Calculated properties

We ran r2SCAN on triclinic AcB$_2$O$_4$Br (P$\bar{1}$) and found that its distance to the convex hull is 0.0 meV atom⁻¹, its E$_{coh}$ is 6.49 eV per atom, its density ρ is 5.42 g/cc and its formation enthalpy with spin-orbit coupling is -2.913 eV per atom.
We ran r2SCAN+rVV10 on RbCuSe4 (P212121) and found that its elastic constant C$_{11}$ is 82.7 GPa, its elastic constant C$_{12}$ is 9.0 GPa, its elastic constant C$_{13}$ is 7.8 GPa, its elastic constant C$_{22}$ is 33.2 GPa, its elastic constant C$_{23}$ is 11.5 GPa and its elastic constant C$_{33}$ is 31.2 GPa.
When orthorhombic Y$_3$PtCu$_3$ (Imm2) is calculated with r2SCAN, the imaginary part of the interband dielectric function at 3 eV is 10 and the imaginary part of the interband dielectric function at 5 eV is 5.5.
When rhombohedral Lu (lutetium) (R$\bar{3}$m) is calculated with r2SCAN, the ε$_1$ at 633 nm is -0.79 and the imaginary part of the dielectric function at 633 nm is 19.
We ran HSE06 on F8 Ra1 Y2 (#12) and found that its computed min. direct gap is 9.46 eV, its computed E$_g$ (with SOC) is 9.36 eV and its computed smallest direct gap including spin–orbit coupling (SOC) is 9.45 eV.
When Ra2CoB6O12 (R-3) is calculated with r2SCAN+U, the Co atomic magnetic moment μ(Co) is 2.68 μB.
We ran r2SCAN+rVV10 on simple cubic Bi (Pm-3m) and found that its elastic constant C$_{11}$ is 154 GPa, its elastic constant C$_{12}$ is -0.5 GPa and its elastic constant C$_{44}$ is 20.3 GPa.
When orthorhombic Ti$_3$NbZn$_4$ (Pmmm) is calculated with r2SCAN, the product of resistivity and electron mean free path along the least favourable axis is 44.9 ×10⁻¹⁶ Ω m².
We ran r2SCAN + SOC on monoclinic V$_2$Ir$_2$GeSi (Pm) and found that its spin-splitting energy ΔE (VB) is 0.00 meV, its valence-band spin-splitting coefficient α is 0.05 eV Å and its conduction-band spin splitting is 0.00 meV.
When trigonal Cs$_3$LaBi$_2$O$_6$ (P$\bar{3}$m1) is calculated with r2SCAN+rVV10 shifted to the HSE06 gap, the static index of refraction (electronic only) is 1.95, the high-frequency dielectric constant ε$_∞$ is 3.82, the index of refraction at 589 nm is 2.02, the Δn (long-wavelength limit) is 0.049, the birefringence at 589 nm is 0.061 and the V-number is 20.
When TiNb2Rh3 (Cmmm) is calculated with r2SCAN, the ε$_1$ at 633 nm is 1.3 and the imaginary part of the dielectric function at 633 nm is 29.
We ran r2SCAN on rhombohedral Na$_2$TlGaF$_6$ (R3) and found that its conduction-band density-of-states effective mass is 0.82 mₑ, its N$_c$ at 300 K is 1.9e+19 cm⁻³, its energy difference between the first and second conduction bands is 2.39 eV, its m$_h$* is 6.0 mₑ, its valence-band density-of-states effective mass is 18 mₑ and its effective valence band density of states (300 K) is 2e+21 cm⁻³.